DFT (r2SCAN) run on Ba2BeH6 [P-3m1] finished: effective mass of electrons = 0.47 m0
DFT (r2SCAN) run on GeOSe [P-4] finished: effective mass of electrons = 0.40 m0
r2SCAN+rVV10 run on leiteite zinc metaarsenite finished: effective mass of electrons = 0.99 m0
r2SCAN+rVV10 run on InPSe2S2 [P1] finished: effective mass of electrons = 1.10 m0
r2SCAN+rVV10 run on RbAuH2F8 [C2/m] finished: effective mass of electrons = 8.40 m0
r2SCAN+rVV10 run on C12H12O2 [P21/c] finished: effective mass of electrons = 1.90 m0
DFT (r2SCAN) run on bismuth metaphosphate [C2221] finished: effective mass of electrons = 1.30 m0
r2SCAN+rVV10 run on ordered BaAs0.5P0.5 [Cm] finished: effective mass of electrons = 0.67 m0